Computed values

* MgCd2Sb2 (#137): r2SCAN shear elastic modulus 18 GPa, modulus of elasticity 48 GPa
* FeB2O4 (#122): r²SCAN+U shear elastic modulus 96 GPa, modulus of elasticity 245 GPa
* LiSi2C2 (#166): r2SCAN shear elastic modulus 118 GPa, modulus of elasticity 253 GPa
* Ca4LaBiTa2O12 (#146): r2SCAN shear elastic modulus 55 GPa, modulus of elasticity 144 GPa
* Pd5Cu2In2 (#63): r2SCAN shear elastic modulus 51 GPa, modulus of elasticity 138 GPa
* ZrTi2O3 (#189): r²SCAN+U shear elastic modulus 124 GPa, modulus of elasticity 304 GPa
* Al2HfO5 (#63): r2SCAN shear elastic modulus 85 GPa, modulus of elasticity 220 GPa
* Gd6WO12 (#148): r2SCAN shear elastic modulus 68 GPa, modulus of elasticity 178 GPa
* TiMoB4 (P6/mmm): r2SCAN shear elastic modulus 225 GPa, modulus of elasticity 535 GPa
* NH4In8(PH4)I10 (#6): r²SCAN+rVV10 shear elastic modulus 7 GPa, modulus of elasticity 18 GPa
* Cs2Cd7SnSe10 (C2/c): r²SCAN+rVV10 shear elastic modulus 10 GPa, modulus of elasticity 28 GPa
* garnet-type La3Sc2Ga3O12: r2SCAN shear elastic modulus 75 GPa, modulus of elasticity 193 GPa
* zinc acetylide (#136): r2SCAN shear elastic modulus 33 GPa, modulus of elasticity 88 GPa
* Li3Zn2Sn4 (#194): r2SCAN shear elastic modulus 15 GPa, modulus of elasticity 41 GPa
* SrCa3Al3Si5 (#25): r2SCAN shear elastic modulus 42 GPa, modulus of elasticity 103 GPa
* Lu2Cu2O5 (Pna21): r2SCAN shear elastic modulus 59 GPa, modulus of elasticity 155 GPa
* BaAgTiSbO6 (#216): r2SCAN shear elastic modulus 106 GPa, modulus of elasticity 267 GPa
* La6CuCd2 (#189): PBEsol shear elastic modulus 17 GPa, modulus of elasticity 45 GPa
* BeAl31As32 (#215): r2SCAN shear elastic modulus 39 GPa, modulus of elasticity 100 GPa
* calcium peroxide (#15): r2SCAN shear elastic modulus 48 GPa, modulus of elasticity 123 GPa
* Y3N2S (#164): PBEsol shear elastic modulus 97 GPa, modulus of elasticity 237 GPa
* Si3P4 (#11): r2SCAN shear elastic modulus 16 GPa, modulus of elasticity 38 GPa
* Tl2BiInS4 (#166): r2SCAN shear elastic modulus 23 GPa, modulus of elasticity 59 GPa
* MgAl2SiAs4 (#111): r2SCAN shear elastic modulus 38 GPa, modulus of elasticity 97 GPa
* ScCu3Ga2 (#164): r2SCAN shear elastic modulus 40 GPa, modulus of elasticity 106 GPa
* K2AgAu (#63): r²SCAN+rVV10 shear elastic modulus 12 GPa, modulus of elasticity 30 GPa
* ordered Mg0.25Hg0.75As4 (#4): r2SCAN shear elastic modulus 16 GPa, modulus of elasticity 43 GPa
* sodium tin trichloride (#161): r2SCAN shear elastic modulus 4 GPa, modulus of elasticity 11 GPa
* CdPdO3 (#148): r²SCAN+rVV10 shear elastic modulus 46 GPa, modulus of elasticity 125 GPa
* NiMn2Se4 (#227): r2SCAN shear elastic modulus 27 GPa, modulus of elasticity 72 GPa
* ordered Hf0.5Ti0.5O2 (#18): r²SCAN+rVV10 shear elastic modulus 90 GPa, modulus of elasticity 239 GPa
* HfTi3Ir4GeSb3 (R3m): r2SCAN shear elastic modulus 53 GPa, modulus of elasticity 144 GPa